zinc blende GaN with Sr on 25% of the cation sites and Ge on 25% of the cation sites, stress-free, one quasi-random Ga24Sr12Ge12N48 cell by r2SCAN+rVV10 => mean q_B(Ga) 1.59 e, mean q_B(Ge) 1.98 e, mean q_B(Sr) 1.45 e, mean q_B(N) -1.65 e
Mg-Ge co-doped h-BN-like GaN (25% Mg, 25% Ge of cation sites), constrained to be planar, σ = 0, single SQS configuration, Ga24Mg12Ge12N48 by r2SCAN+rVV10 => mean q_B(Ga) 1.70 e, mean q_B(Mg) 1.71 e, mean q_B(Ge) 2.08 e, mean q_B(N) -1.80 e